First-principles data

We ran r2SCAN molecular dynamics on a recoil event initiated on the silicon sublattice of elemental silicon (No. 227) (bonded to 4 Si, 144-atom cell at 0 K, kicked along [-0.33 -0.95 -1], 49° from pointing at a bonded neighbour, on a line that passes 0.9 Å from the Si atom 3.7 Å ahead) and found that its maximum excursion d_max of the primary knock-on atom (PKA) following a recoil of 6.91 eV is 2.15 Å, its maximum excursion d_max of the primary knock-on atom (PKA) following a recoil of 8.29 eV is 2.55 Å, its maximum excursion d_max of the primary knock-on atom (PKA) following a recoil of 9.95 eV is 3.03 Å, its maximum excursion d_max of the primary knock-on atom (PKA) following a recoil of 10.9 eV is 3.36 Å and its maximum excursion d_max of the primary knock-on atom (PKA) following a recoil of 11.9 eV is 4.92 Å.

When a recoil event initiated on the nitrogen sublattice of aluminium nitride (No. 186) (wurtzite structure, bonded to 4 Al, 192-atom cell at 0 K, kicked about 3° off the line of one of its bonds, towards that neighbour, 3° from pointing at a bonded neighbour, 71° from the c axis, on a line that passes 0.1 Å from the Al atom 1.9 Å ahead) is calculated with r2SCAN molecular dynamics, the maximum excursion d_max of the primary knock-on atom (PKA) following a recoil of 35.7 eV is 1.73 Å, the maximum excursion d_max of the primary knock-on atom (PKA) following a recoil of 39.1 eV is 1.79 Å and the maximum excursion d_max of the primary knock-on atom (PKA) following a recoil of 42.8 eV is 1.85 Å.

When a recoiling O atom in HfO2 (monoclinic baddeleyite structure, axes a < b < c, β = 99°, bonded to 4 Hf, 192-atom cell at 0 K, kicked about 3° off [-100], 43° from pointing at a bonded neighbour, on a line that passes 1.2 Å from the O atom 2.2 Å ahead) is calculated with r2SCAN molecular dynamics, the maximum excursion d_max of the primary knock-on atom (PKA) following a recoil of 11.9 eV is 1.68 Å, the maximum excursion d_max of the primary knock-on atom (PKA) following a recoil of 14.3 eV is 1.99 Å, the maximum excursion d_max of the primary knock-on atom (PKA) following a recoil of 17.2 eV is 2.44 Å and the maximum excursion d_max of the primary knock-on atom (PKA) following a recoil of 18.8 eV is 2.92 Å.

We ran r2SCAN molecular dynamics on a recoil event initiated on the nitrogen sublattice of disilicon dinitride oxide (sinoite structure, axes c < b < a, bonded to 3 Si, 200-atom cell at 0 K, kicked along [0.34 0.45 -1], 51° from pointing at a bonded neighbour, on a line that passes 1.3 Å from the Si atom 1.1 Å ahead) and found that its maximum excursion d_max of the primary knock-on atom (PKA) following a recoil of 11.9 eV is 1.54 Å, its maximum excursion d_max of the primary knock-on atom (PKA) following a recoil of 14.3 eV is 1.82 Å, its maximum excursion d_max of the primary knock-on atom (PKA) following a recoil of 15.7 eV is 2.06 Å and its maximum excursion d_max of the primary knock-on atom (PKA) following a recoil of 17.2 eV is 3.94 Å.